First-principles data

## rhombohedral Rb4MnBr6 (R-3c)
r2SCAN+U+rVV10 and HSE06 results
strongest infrared line: 144 cm-1
strongest infrared line's intensity: 184 km/mol
total infrared intensity: 790 km/mol
highest polar longitudinal frequency: 175 cm-1

## rhombohedral MnHfO3 (R-3)
r2SCAN+U and HSE06 results
strongest infrared line: 279 cm-1
strongest infrared line's intensity: 1644 km/mol
total infrared intensity: 4352 km/mol
highest polar longitudinal frequency: 677 cm-1

## orthorhombic Sr2CaAs2 (Ibam)
r2SCAN+rVV10 and r2SCAN results
strongest infrared line: 141 cm-1
strongest infrared line's intensity: 281 km/mol
total infrared intensity: 1281 km/mol
highest polar longitudinal frequency: 262 cm-1

## orthorhombic SrYCuSe3 (Cmcm)
r²SCAN results
strongest infrared line: 152 cm-1
strongest infrared line's intensity: 391 km/mol
total infrared intensity: 1393 km/mol
highest polar longitudinal frequency: 230 cm-1